DFT results

formula; space group; method; result
ordered Rb0.5K0.5Au2P; I-4m2; r2SCAN + SOC; "valence spin splitting 0.00 meV; conduction spin splitting 0.00 meV; conduction spin splitting coefficient α 0.15 eV Å"
LaIrO3; Pnma; r2SCAN + SOC; "valence spin splitting 0.00 meV; valence spin splitting coefficient α 0.00 eV Å; conduction spin splitting 0.00 meV; conduction spin splitting coefficient α 0.00 eV Å"
Sn3SbF9; Pbcm; r2SCAN + SOC; "valence spin splitting 0.00 meV; valence spin splitting coefficient α 0.00 eV Å; conduction spin splitting 0.00 meV; conduction spin splitting coefficient α 0.00 eV Å"
LiTl2InF6; Fm-3m; r2SCAN + SOC; "valence spin splitting 0.00 meV; valence spin splitting coefficient α 0.00 eV Å; conduction spin splitting 0.00 meV; conduction spin splitting coefficient α 0.00 eV Å"
C10H10K2O8S2; P21/c; r2SCAN + SOC; "valence spin splitting 0.00 meV; valence spin splitting coefficient α 0.00 eV Å; conduction spin splitting 0.00 meV; conduction spin splitting coefficient α 0.00 eV Å"
Ba2AgGaSe5; Cmc21; r2SCAN + SOC; "valence spin splitting 0.00 meV; conduction spin splitting 0.00 meV"
K5U2O4F9; C2/c; r2SCAN + SOC; "valence spin splitting 0.00 meV; valence spin splitting coefficient α 0.00 eV Å; conduction spin splitting 0.00 meV; conduction spin splitting coefficient α 0.00 eV Å"
MgSe; R-3m; r2SCAN + SOC; "valence spin splitting 0.00 meV; valence spin splitting coefficient α 0.00 eV Å; conduction spin splitting 0.00 meV; conduction spin splitting coefficient α 0.00 eV Å"
Sr4Ga2O7; P21/c; r2SCAN + SOC; "valence spin splitting 0.00 meV; valence spin splitting coefficient α 0.00 eV Å; conduction spin splitting 0.00 meV; conduction spin splitting coefficient α 0.00 eV Å"
Rb3Ca2Br7; I4/mmm; r2SCAN + SOC; "valence spin splitting 0.00 meV; valence spin splitting coefficient α 0.00 eV Å; conduction spin splitting 0.00 meV; conduction spin splitting coefficient α 0.00 eV Å"
ordered In1.5Al0.5F3; Immm; r2SCAN + SOC; "valence spin splitting 0.00 meV; valence spin splitting coefficient α 0.00 eV Å; conduction spin splitting 0.00 meV; conduction spin splitting coefficient α 0.00 eV Å"
KNaB12H12; P1; r2SCAN + SOC; "valence spin splitting 0.00 meV; conduction spin splitting 0.00 meV"
RbCu2Br2Cl; Cmcm; r2SCAN + SOC; "valence spin splitting 0.00 meV; valence spin splitting coefficient α 0.00 eV Å; conduction spin splitting 0.00 meV; conduction spin splitting coefficient α 0.00 eV Å"
PbBAsS4; P21; r2SCAN + SOC; "valence spin splitting 14 meV; conduction spin splitting 110 meV"
BaLa2TiN4; Cmcm; r2SCAN + SOC; "valence spin splitting 0.00 meV; valence spin splitting coefficient α 0.00 eV Å; conduction spin splitting 0.00 meV; conduction spin splitting coefficient α 0.00 eV Å"
Hf3SiO8; I-42m; r2SCAN + SOC; "valence spin splitting 0.00 meV; conduction spin splitting 7 meV; conduction spin splitting coefficient α 0.13 eV Å"
Rb2CdThSe4; P2/m; r2SCAN + SOC; "valence spin splitting 0.00 meV; valence spin splitting coefficient α 0.00 eV Å; conduction spin splitting 0.00 meV; conduction spin splitting coefficient α 0.00 eV Å"
MgCu2P4; Fddd; r2SCAN + SOC; "valence spin splitting 0.00 meV; valence spin splitting coefficient α 0.00 eV Å; conduction spin splitting 0.00 meV; conduction spin splitting coefficient α 0.00 eV Å"
FrRbAt2; R-3m; r2SCAN + SOC; "valence spin splitting 0.00 meV; valence spin splitting coefficient α 0.00 eV Å; conduction spin splitting 0.00 meV; conduction spin splitting coefficient α 0.00 eV Å"
BiNb3(PO4)6; R3; r2SCAN + SOC; "valence spin splitting 0.00 meV; conduction spin splitting 0.00 meV"
Ca3N2; C2/m; r2SCAN + SOC; "valence spin splitting 0.00 meV; valence spin splitting coefficient α 0.00 eV Å; conduction spin splitting 0.00 meV; conduction spin splitting coefficient α 0.00 eV Å"
CsLaSiSe4; P21; r2SCAN + SOC; "valence spin splitting 5 meV; valence spin splitting coefficient α 0.13 eV Å; conduction spin splitting 2 meV"
Ba2CaO2Cl2; I4/mmm; r2SCAN + SOC; "valence spin splitting 0.00 meV; valence spin splitting coefficient α 0.00 eV Å; conduction spin splitting 0.00 meV; conduction spin splitting coefficient α 0.00 eV Å"
Li2AgBiBr6; C2; r2SCAN + SOC; "valence spin splitting 35 meV; conduction spin splitting 110 meV"